DFT results

| compound | space group | case | functional | remark | result |
|---|---|---|---|---|---|
| tetragonal Zr2PtGe2 | P4/mbm, #127 | - | HSE06 hybrid DFT | doubtful: the average over energy may be far from the value at the Fermi level itself, and can even change the other way | electronic DOS in a window of about ±0.4 eV centered on the Fermi energy 0.347 states/eV per atom |
| LaAg2Zn | R-3m | neutral Ag-on-Zn antisite, 32-atom cell | HSE06 hybrid DFT | - | electronic DOS in a window of about ±0.4 eV centered on the Fermi energy 0.549 states/eV per atom |
| tetragonal CoCu6Al | P4/mmm, #123 | neutral aluminum vacancy (V_Al), 32-site supercell | r2SCAN meta-GGA | - | electronic DOS in a window of about ±0.4 eV centered on the Fermi energy 0.343 states/eV per atom; total spin magnetic moment of the cell 0.000 μ_B; largest on-site spin moment 1.894 μ_B |
| TiPdSi | P-62m | - | HSE06 hybrid DFT | - | electronic DOS in a window of about ±0.4 eV centered on the Fermi energy 0.414 states/eV per atom |